short-circuited Mo(110)/Pca2_1-Hf₀.₅Zr₀.₅O₂(001)/Mo(110) heterostructure, 8 cation planes thick, ordered alloy, bcc Mo strained to fit the film, abrupt single-domain model, polarization counted from cubic fluorite, with 1/6 O added for each outermost cation at its top interface, at the bottom electrode / PBEsol with a finer k-mesh on r²SCAN+rVV10 geometries (remark: the same calculation in r2SCAN+rVV10 missed its lab check; includes any change in the interface's bonding) / switching-induced shift of the electron injection barrier (P away from minus toward the electrode) 0.11 eV
a-SiO₂ (4.1 OH/nm²), reaction O-[C4H12NSi]* + Zr(NMe2)4 → O-Zr(NMe2)3* + [C4H12NSi]NMe2 (Zr(NMe2)4 = tetrakis(dimethylamido)zirconium) at a full inhibitor layer of bis(dimethylamino)dimethylsilane (bound by SiMe2(NMe2)2 + H* → SiC4H12N* + C2H7N; 2.1 per nm²), 1.45 nm² of surface per supercell / optB88-vdW//r²SCAN+rVV10 (remark: not checked against measurements; one patch of a glass that a learned potential made; the slab has a lower form) / energy of the adsorbed products relative to the separated reactants -0.05 eV / overall reaction energy, separated reactants to separated products -0.32 eV